Simulation summary

## orthorhombic Ca5MgPd6 (Immm)
DFT-r2SCAN results
real dielectric function ε_1(633 nm): -11
Im(ε) at 633 nm: 7.2